Calculated properties

gaseous SiFBr2I, name: dibromofluoroiodosilane by r2SCAN-D4//ωB97X-D3(BJ) (remark: not checked against measurements) => adiabatic electron affinity 1.49 eV, anion vertical detachment energy 2.82 eV
gaseous Cu(acac)(OH2), name: (acetylacetonato)(aqua)copper by B2GP-PLYP-D3(BJ)//ωB97X-D3(BJ) (remark: not checked against measurements) => adiabatic electron affinity (the anion is in loosely held pieces) 0.07 eV, anion vertical detachment energy (the anion is in loosely held pieces) 1.19 eV
gaseous Co(SiH3), name: (silyl)cobalt by r2SCAN-D4//ωB97X-D3(BJ) (remark: not checked against measurements; the double hybrid and the other functionals disagree; a ground state's spin is unsure) => adiabatic electron affinity 0.96 eV, anion vertical detachment energy 1.19 eV
gaseous TiF3(PMe3), name: trifluoro(trimethylphosphine)titanium by ωB97M-V//ωB97X-D3(BJ) (remark: not checked against measurements) => adiabatic electron affinity 0.26 eV